Calculated properties

Formula  Space group  System  Functional  Volume [Å³ per atom]
Sn$_3$Ge  P$\bar{4}$m2  biaxial ε$_∥$ = -2.4%, (001) plane  PW91  32.6